Computed values

compound & space group & method & remark & mixing energy relative to Pt₃SSe₅ and Pt₃STe₅ in the R3 structure [meV atom⁻¹] \\
\hline
Pt₃STe₃Se₂ & R3, rhombohedral & rVV10 & doubtful: the cell and its end members may not have kept one structure & 2.993 \\